According to HSE06+D3, HfSnS4 (P-3m1) has a mean atomic volume of 21.5 Å³ per atom.

According to a learned potential, on a structure that the potential relaxed and DFT didn't, CaOs2Be3 (P6/mmm) has a MLIP-relaxed volume (no DFT relaxation) of 13.63 Å³ per atom, a MLIP formation energy (MLIP-relaxed structure, no DFT relaxation) of 0.011 eV/atom and a MLIP energy above competing phases (MLIP-relaxed structure, no DFT relaxation) of 245 meV per atom.